Computed values

According to DFT (r2SCAN), BeO in I4/m, No. 87 ((001) plane strained biaxially by +4.5%) has an energy relative to the unstrained cell of 35.83 meV/atom and a mean in-plane stress, positive in tension of 15.12 GPa.
At the DFT (r2SCAN) level, LaY3Co4 in Imm2 shows a volume of 21.4 Å³/atom.